Mo(111) with adsorbed MoO(OH) by rev-vdW-DF2 => nearest-neighbour distance from adsorbate Mo to surface Mo 2.53 angstrom, smallest bond length between O of the adsorbate and Mo of the surface 2.07 angstrom, length of the longest Mo-O bond within the adsorbed species 2.06 angstrom, intramolecular O–H bond length of the adsorbed species 0.97 angstrom
pair of neutral B and Mg atoms in vacuum, lowest electronic state found, relative to the separate atoms by scalar-relativistic Hartree-Fock (remark: not checked against measurements) => pair potential V(r) at r = 0.3 Å 694.6 eV, pair potential V(r) at r = 0.35 Å 499.3 eV, pair potential V(r) at r = 0.4 Å 362.6 eV, pair potential V(r) at r = 0.45 Å 266.2 eV, pair potential V(r) at r = 0.5 Å 198.0 eV, pair potential V(r) at r = 0.6 Å 114.6 eV
wurtzite GaN doped with 33.3% Lu on the cation sites, (0001) film at -2% biaxial strain, one quasi-random Ga32Lu16N48 cell by DFT-r2SCAN (remark: not checked against measurements) => kt^2 4.0 %
wurtzite Al0.83Sc0.17N doped with 12.5% La on the cation sites, stress-free, one quasi-random Al34Sc8La6N48 cell, lowest unconstrained path found for polarization reversal in 48 formula units by HSE06 on r2SCAN+rVV10 geometries (remark: not checked against measurements) => ΔEsw (switching barrier) 20.3 meV per formula unit
indium gallium oxide (amorphous, 3 In per 1 Ga), O atom (bonded to 2 In and 1 Ga; 3.09 Å from the defect) at interstitial H (charge -1; as H on metal; nearest metals Ga at 1.5 Å, Ga at 3.0 Å, In at 3.0 Å, Ga at 3.1 Å and Ga at 3.2 Å) by DFT-r2SCAN (remark: not checked against measurements; a learned potential made the glass; usually not the lowest form at this charge; without the cell's charged background, about 0.2 eV higher per unit of positive charge; with the core hole its sign may differ) => initial-state chemical shift of the O 1s binding energy from its mean in the defect-free film 0.11 eV, O 1s binding energy shift in the initial-state approximation, relative to the same atom without the defect 0.00 eV
the gas-phase dissociation InCpCl2 → InCl2 + Cp by r2SCAN-D4//ωB97X-D3(BJ) (remark: not checked against measurements) => bond cleavage energy at 0 K 2.05 eV
bixbyite indium(III) oxide (No. 206), magnesium–fluorine defect pair (MgIn–FO), charge +1, spin 1/2, on the In site with 6 O at a mean 2.18 Å, about C1 symmetry, nucleus: In with 6 O at 2.13 to 2.30 Å, 4.83 Å from the atom with the most spin by DFT-HSE06 (remark: the isotropic part lacks core polarization) => A(¹¹⁵In) principal value (smallest in magnitude) -38.9 MHz, principal ¹¹⁵In hyperfine coupling constant of intermediate magnitude -42.4 MHz, ¹¹⁵In HFC tensor principal value of greatest magnitude -42.7 MHz
Ta_Co defect 0.2 Å beneath the Al/Co-terminated (110) surface of CoAl by rev-vdW-DF2 => vertical position of Ta above the clean surface's outermost atoms -0.09 angstrom, Ta displacement from the ideal lattice site 0.11 angstrom, shortest Ta–Co distance 2.60 angstrom, shortest Ta–Al distance 2.65 angstrom, net Bader charge of Ta 0.13 e, largest shift in a host atom's position 0.32 angstrom
TiO2 (structure type: anatase), (101) film at +2% biaxial strain, space group C2/m, the ideal anatase cell's axes by r2SCAN+rVV10 (remark: not checked against measurements) => a-axis lattice constant 3.726 angstrom, b 3.850 angstrom, c-axis lattice constant 9.674 angstrom, V_cell/Z 34.69 Å³, maximum deviation of the cell angles from 90° 1.4 degrees
the aqueous cleavage of the Ge-H bond of GeH(GeH3)(OH)-H (a cluster model of germanium) by F⁻, 3 further explicit waters, etchant at 1 mol/L, associative path by LC-ωPBE-D3(BJ)/SMD//B3LYP-D4 (remark: this method missed its lab check; rough, as its top isn't a saddle; ωB97M-V's barriers for Ge and SiGe are far above those from measured etch rates) => activation free energy at 25 °C (largest rise from the reactants or any earlier minimum) 156.3 kJ/mol, lg(k/s⁻¹) per bond from Eyring theory at 25 °C and c(etchant) = 1 mol/L -14.6
diamond cubic silicon (No. 227), substitutional manganese (MnSi), charge -2, spin 5/2, about Td symmetry by DFT-HSE06 => total manganese spin population 4.57 electrons, total silicon spin population 0.43 electrons
AlMe2(OiPr) adsorbed on bare Ir(111), coverage 0.98 per nm², intact by r2SCAN+rVV10 (remark: partly dissociated, with a bond stretched by over 18%) => E_def(surface) 0.34 eV, ΔE_def of the adsorbate 2.71 eV, ΔE_int of the deformed adsorbate and slab -5.95 eV, dispersion component of the adsorption energy from the nonlocal correlation functional -0.82 eV
rock salt GaN with Lu on 50% of the cation sites, stress-free, one quasi-random Ga24Lu24N48 cell by r2SCAN+rVV10 (remark: the same calculation in HSE06 missed its lab check) => calculated Eg (counting any defect levels) 1.61 eV
AlN (aluminum nitride) (No. 186), ordered substitutional alloy with Sb occupying 1/8 of the N sites, wurtzite structure, neutral Al8N7Sb cell of symmetry P3m1, in tension along [0001], other stresses relaxed by DFT-r2SCAN (remark: on a k-mesh that may miss the band edges) => calculated band gap at 0% tensile strain (highest occupied to lowest unoccupied level, zero if the solute adds carriers) 1.35 eV, calculated band gap at 1% tensile strain (highest occupied to lowest unoccupied level, zero if the solute adds carriers) 1.28 eV, calculated band gap at 2.5% tensile strain (highest occupied to lowest unoccupied level, zero if the solute adds carriers) 1.16 eV, calculated band gap at 5% tensile strain (highest occupied to lowest unoccupied level, zero if the solute adds carriers) 0.96 eV, calculated band gap at 7.5% tensile strain (highest occupied to lowest unoccupied level, zero if the solute adds carriers) 0.76 eV, calculated band gap at 8.8% tensile strain (highest occupied to lowest unoccupied level, zero if the solute adds carriers) 0.66 eV
indium gallium oxide (amorphous, 1 In per 1 Ga), O atom (bonded to 2 In and 1 Ga at 1.85 to 2.19 Å), defect-free, quenched sample 2 by DFT-r2SCAN (remark: such values missed their lab check; a learned potential made the glass) => ¹⁷O quadrupole coupling constant (C_Q) -5.22 MHz, quadrupolar asymmetry 0.52
the gas-phase reaction CH3NCH2 → CH2N + CH3 by a collision-limit estimate on ωB97M(2)//PBE0-D3(BJ) with Lindemann falloff (remark: not checked against measurements) => log10 of an upper bound on the rate constant in s⁻¹ at 300 °C, in 100 Pa of N2 -11.6